| Crystal | Space group | System | Functional | Result | measured |
|---|---|---|---|---|---|
| Mg2O4Ti | Pnma, No. 62 | - | HSE | calculated min. direct gap 6.33 eV; mass density 3.40 g/cm³; energy relative to the most stable decomposition products 64 meV atom⁻¹ | Mg2O4Ti (cubic, Fd-3m): density = 3520 kg/m³ |
| Ge2N2Ti3 | P63/mmc, No. 194 | neutral germanium vacancy (VGe), Ge-rich conditions | r²SCAN | formation energy E_f 0.7 eV | - |
| Ag15CuNbO48Ta15 | P1, No. 1 | - | r²SCAN | lightest principal electron mass 0.40 m0; maximum directional electron effective mass 1.17 m0; splitting between the lowest and next conduction bands at the conduction band minimum 0.03 eV; minimum interband spacing to the next-higher band over near-edge electron states 0.01 eV; energy of the lowest opposite-spin conduction state above the conduction band minimum 0.00 eV; splitting between the top two valence bands at the VBM 0.49 eV | - |
| ordered CuSe0.5S0.5(102) surface | P-4m2, No. 115 | - | r²SCAN | surface energy per unit area 0.5 J/m2 | - |
| Rh2Ge3Te3 | P-1 | (100) surface | r²SCAN+rVV10 | work function Φ 4.7 eV | - |
| O3Zr2 | P-4m2, No. 115 | - | GGA-PBEsol | calculated band gap 0.0 eV | - |
| BeBi18CIn4Zr30(10-12) surface | P-31m, No. 162 | - | r²SCAN | work function Φ 3.9 eV | - |
| AlN2Y | Pnma, No. 62 | neutral nitrogen vacancy (VN), N-rich conditions | r²SCAN | formation energy E_f 3.6 eV | - |